Computed values

amorphous (Al2O3)0.283(ZnO)0.551(B2O3)0.167; r²SCAN+rVV10 (remark: a learned potential made the glass); density: 3.688 g/cm³; Young's modulus: 93.3 GPa; mean coordination of the cations: 4.09; mean bond length: 1.801 Å; formation energy: -2.50 eV/atom
amorphous Si76Li24 oxide; r²SCAN+rVV10 (remark: a learned potential made the glass); density: 2.252 g/cm³; Young's modulus: 58.6 GPa; mean coordination of the cations: 3.91; mean bond length: 1.704 Å; formation energy: -2.89 eV/atom
non-crystalline Ge0.84Ba0.16Ox; DFT (r2SCAN) (remark: a learned potential made the glass); static dielectric constant: 8.81
amorphous Hf82Si13Y5 oxide; r²SCAN with HSE06's shift (remark: a learned potential made the glass); computed Tauc gap: 5.59 eV; refractive index at 633 nm: 2.029